Computed values

amorphous Al2O3 with 7.2 F per nm², etch step *AlF2 + *O + HF(g) + HF(g) → *AlF2-F + *O-H + HF(g) (HF splitting its H-F bond over AlF2 and O, with a second HF as the proton's relay), at a site with one Al that starts bonded to F at 1.65, F at 1.72, O at 1.79 and O at 1.82 Å, 1.11 nm² cell by RPBE//r²SCAN+rVV10 (remark: not checked against measurements; one patch of a glass that a learned potential made; one site of one small amorphous model; the surface is metastable, as it has a lower form) -> coadsorption energy E_coads of both reactant molecules (negative = bound) -1.22 eV, E(separated products) − E(separated reactants) 0.21 eV, ΔE_rxn from isolated reactants to adsorbed products (before desorption) -0.22 eV